Relaxed structures from a DFT study of the aqueous cleavage of the Si-N bond of Si(NH2)2(OH)-NHSiH3 (a cluster model of silicon nitride) by H3PO4; 3 further explicit waters

They can include metastable forms and fragments. Learned potentials proposed many of the starting structures.

An intermediate (18 H, 3 N, 8 O, 1 P and 2 Si atoms, singlet), relaxed in B3LYP-D4 in a continuum of water:
32
pbc="F F F"
N 1.169 -1.94 0.4
Si -0.284 -0.714 -0.099
N -1.715 0.593 -0.456
O -1.386 -2.003 -0.228
N 0.218 -0.702 -1.789
Si -0.323 -1.695 -3.075
O -0.226 2.076 2.281
P 0.451 0.714 1.898
O 1.532 0.424 2.882
O -0.608 -0.432 1.721
O 0.85 0.712 0.371
O 0.862 2.953 -1.217
O 1.678 -2.269 3.414
O -1.06 3.765 0.523
H 1.214 -2.207 1.395
H 1.07 -2.804 -0.138
H -2.336 0.219 -1.177
H -1.354 1.482 -0.811
H -1.857 -2.228 0.585
H 2.086 -1.552 0.16
H -0.057 -3.147 -2.867
H -1.786 -1.577 -3.333
H 0.391 -1.28 -4.312
H 0.948 -0.035 -2.028
H -2.3 0.808 0.357
H -0.441 3.576 -0.228
H 0.952 2.121 -0.695
H -1.952 3.616 0.173
H 1.698 -1.288 3.306
H 2.605 -2.527 3.529
H 0.582 2.666 -2.099
H -0.621 2.676 1.554

An intermediate (18 H, 3 N, 8 O, 1 P and 2 Si atoms, singlet), relaxed in B3LYP-D4 in a continuum of water:
32
pbc="F F F"
N 1.227 -1.931 0.361
Si -0.18 -0.631 0.096
N -1.599 0.664 -0.302
O -1.118 -1.897 -0.548
N 0.627 -0.152 -1.6
Si 0.019 -0.968 -3.095
O -0.555 1.693 2.738
P 0.202 0.453 2.338
O 1.185 -0.069 3.352
O -0.756 -0.719 1.788
O 0.84 0.625 0.87
O 0.546 2.723 -1.743
O 1.494 -2.751 3.199
O -0.67 3.42 0.669
H 1.175 -2.707 -0.305
H 2.168 -1.531 0.288
H -1.337 1.638 -0.092
H -2.416 0.46 0.281
H -2.079 -1.827 -0.478
H 1.182 -2.352 1.307
H 0.343 -2.402 -3.013
H -1.426 -0.695 -3.199
H 0.739 -0.34 -4.226
H 1.644 -0.291 -1.54
H -1.935 0.65 -1.27
H -0.002 3.083 -2.456
H 0.125 3.043 -0.912
H -1.445 3.994 0.76
H 0.714 -3.156 3.603
H 1.38 -1.774 3.344
H 0.553 0.888 -1.706
H -0.644 2.858 1.491
